First-principles data

1. hexagonal Ta₂NbN₃ (No. 174), +1.5% biaxial strain in the (0001) plane: PBEsol density of states within about 0.2 eV of the Fermi level 0.114 states/eV per atom, energy relative to the unstrained cell 10.10 meV/atom, mean in-plane stress, positive in tension 9.701 GPa
2. rhombohedral Au₂AgSn₄ (No. 166): AM05 density of states within about 0.2 eV of the Fermi level 0.408 states/eV per atom
3. orthorhombic Mg₂IrRhZn₄ (No. 38): r²SCAN+D3(BJ)-ATM+SOC density of states within about 0.2 eV of the Fermi level 0.314 states/eV per atom
4. BaPtIrSi2 (I-4m2): LDA density of states within about 0.2 eV of the Fermi level 0.426 states/eV per atom
5. Ni2In3 (P-3m1): HSE06 density of states within about 0.2 eV of the Fermi level 0.262 states/eV per atom
6. rhombohedral Lu₂SiSe (No. 166): r2SCAN density of states within about 0.2 eV of the Fermi level 0.159 states/eV per atom, mean Fermi velocity 5.762 10⁵ m/s
7. hexagonal LaCuPb (No. 186), on the lattice of DyCuPb: OFR2 density of states within about 0.2 eV of the Fermi level 0.164 states/eV per atom
8. orthorhombic WCoNiCu (No. 47): r2SCAN density of states within about 0.2 eV of the Fermi level 1.486 states/eV per atom, mean Fermi velocity 2.275 10⁵ m/s, shear modulus (Hill average) 46.88 GPa, Young's modulus (Hill average) 132.4 GPa, Poisson's ratio (Hill average) 0.412, longitudinal speed of sound in a polycrystal 4.966 km/s
9. hexagonal Hf₂InP (No. 194): LDA density of states within about 0.2 eV of the Fermi level 0.303 states/eV per atom
10. cubic TiIrCuIn (No. 216): WC density of states within about 0.2 eV of the Fermi level 0.843 states/eV per atom, mean Fermi velocity 2.902 10⁵ m/s
11. L12 TiPd₃ (No. 221), -3% biaxial strain in the (111) plane: SCAN density of states within about 0.2 eV of the Fermi level 0.382 states/eV per atom, mean Fermi velocity 2.626 10⁵ m/s, energy relative to the unstrained cell 38.03 meV/atom, mean in-plane stress, positive in tension -15.15 GPa
12. tetragonal Gd₂AgZn (No. 123): PBEsol density of states within about 0.2 eV of the Fermi level 0.880 states/eV per atom, mean Fermi velocity 2.773 10⁵ m/s, spin polarisation near the Fermi level 4.10 %, largest spin moment on one atom 7.129 μB